Calculated properties

formula, functional, remark, segregation energy relative to the most stable site in bulk Ru (negative = favourable) [eV]
B diffusion along the (20-21)[1-210] symmetric tilt grain boundary in hcp Ru, RPBE, the same calculation in r2SCAN missed its lab check, -1.44